Computed values

crystal  system  functional  remark  domain-wall motion barrier without the defect, for the same wall area [eV]
complex of one Hf-site Y dopant and one O vacancy at the (011)-oriented head-to-tail 90° domain wall of polar orthorhombic HfO₂ (Pca21)  a twin that exchanges b and c, by the operation (a,c,b), charge +1, defect at (0.5, 0, 0.5) and (0.25, -0.25, 0.75) of the non-polar parent's cell, 3-fold O site, one defect per 74 Å² of wall, wall moving with oxygen staying in its cation tetrahedron  HSE06 on r2SCAN+rVV10 geometries  not checked against measurements  0.060
a vacancy of O at the 180° domain wall on (010) in polar orthorhombic (Pca21) Hf0.5Zr0.5O2  with the tetragonal pattern reversed and the polar layers in register, which is locally Pbca, cations ordered in planes that alternate along c, charge +2, defect at (0.25, 0.25, 0.25) of the non-polar parent's cell, 4-fold O site, one defect per 53 Å² of wall, wall moving with oxygen crossing the cation plane  LDA on r2SCAN+rVV10 geometries  not checked against measurements  0.766
Si_Hf–V_O pair at the 180° domain wall lying in the (010) plane of the polar o-phase (Pca2₁) of Hf₀.₅Zr₀.₅O₂  wall: locally Pbca with tetragonal pattern reversed and polar layers in register, cation order: alternating planes along c, charge: 0, defect positions: (0, 0, 0) and (0.25, -0.25, 0.25) in nonpolar parent cell, site: O (CN 3), wall area per complex: 53 Å², wall motion: O crosses cation plane  r2SCAN+rVV10  not checked against measurements  0.743
La on the Hf sublattice at the 180° domain boundary on (100) in polar orthorhombic Hf₀.₅Zr₀.₅O₂ (Pca2_1, No. 29)  tetragonal pattern preserved, polar layers aligned, layered cation ordering alternating along c, charge state -1, defect at (0, 0, 0) in the nonpolar parent cell, one defect per 51 Å² of wall area, wall motion with O remaining inside its cation tetrahedron  LDA on r2SCAN+rVV10 geometries  not checked against measurements; depends on the cell's width  0.293
Sc_Al–V_N pair at the 180° (112̄0) DW in wurtzite-phase AlN  armchair IDB, q = +1, defect sites (0.333, 0.667, 0) and (0.333, 0.667, -0.5) in the nonpolar reference cell, 1 complex per 107 Å² of boundary, IDB constrained to migrate as a flat plane  r2SCAN on r2SCAN+rVV10 geometries  not checked against measurements  2.048
oxygen vacancy point defect sitting on the 180° wall between ferroelectric domains, wall plane (100), in the tetragonal phase of PbTiO₃  film lattice parameters a and b pinned to SrTiO₃, defect charge +2, on site (0.5, 0, 0.5) of the non-polar prototype cell, one defect in every 65 Å² of wall plane, wall held planar throughout its motion  r2SCAN+rVV10  not checked against measurements  0.317
Ce_Al substitutional defect at the 180° DW on (112̄0) in wz-AlN  armchair-type IDB, defect with net charge +1e, defect coverage of one per 107 Å², planar wall displacement  HSE06 on r2SCAN+rVV10 geometries  not checked against measurements  2.017
Y_Hf defect at the head-to-tail 90° (011) domain wall in Pca21 Hf₀.₅Zr₀.₅O₂  a twin that exchanges b and c, by the operation (a,c,b), cations ordered in planes that alternate along a, charge -1, defect at (0, 0, 0) of the non-polar parent's cell, one defect per 75 Å² of wall, wall moving with oxygen staying in its cation tetrahedron  HSE06 on r2SCAN+rVV10 geometries  not checked against measurements  0.041
La in place of Zr paired with a vacancy of O at the 180° domain wall on (100) in polar orthorhombic (Pca21) ZrO2  with the tetragonal pattern kept and the polar layers in register, charge +1, defect at (0, 0, 0) and (0.25, -0.25, 0.25) of the non-polar parent's cell, 3-fold O site, one defect per 51 Å² of wall, wall moving with oxygen staying in its cation tetrahedron  LDA on r2SCAN+rVV10 geometries  not checked against measurements; depends on the cell's width  0.186
C on the O sublattice at the 180° domain boundary on (010) in polar orthorhombic Hf₀.₅Zr₀.₅O₂ (Pca2_1, No. 29)  sign change of the tetragonal order parameter at a locally Pbca wall, polar sheets in register, layer-by-layer cation order along c, charge -2 defect at (x, y, z) = (0.25, 0.75, 0.25) of the nonpolar parent cell, 3-fold O site, one every 53 Å² of wall, O crosses the metal plane during wall migration  LDA on r2SCAN+rVV10 geometries  not checked against measurements  0.766
co-substituted Y_Al–O_N pair at the 180° (112̄0) DW in wurtzite-phase AlN  armchair IDB, q = +1, defect sites (0.333, 0.667, 0) and (-0.333, 0.333, 0) in the nonpolar reference cell, 1 complex per 107 Å² of boundary, IDB constrained to migrate as a flat plane  PBEsol on r2SCAN+rVV10 geometries  not checked against measurements  1.873
Al_Hf–V_O pair at the 180° domain wall lying in the (100) plane of the polar o-phase (Pca2₁) of HfO₂  no sign change of the tetragonal X2⁻ mode, polar layers in register, net charge +1, defect at fractional positions (0, 0, 0) and (0.25, -0.25, -0.25) of the nonpolar parent, O site with CN = 3, wall area 51 Å² per defect, wall migration by the shift-inside path (O stays in its cation tetrahedron)  PBEsol on r2SCAN+rVV10 geometries  not checked against measurements; depends on the cell's width  0.321